Simulation summary

Cu₄SnPb₇ in P4̄3m, No. 215
functional: DFT (r2SCAN)
mixing enthalpy with respect to Fm3̄m CuSn₂ and Fm3̄m CuPb₂: 3.698 meV atom⁻¹

Cu₄Sn₃Pb₅ in P4̄3m, No. 215
functional: PBEsol+D3
remark: doubtful: it includes the strain energy of another functional's geometry
mixing enthalpy with respect to Fm3̄m CuSn₂ and Fm3̄m CuPb₂: 13.85 meV atom⁻¹